DFT results

Task: estimate the DFT (PBEsol) result for AlCuNiZr (F-43m).
Answer: average volume per atom 14.3 Å³/atom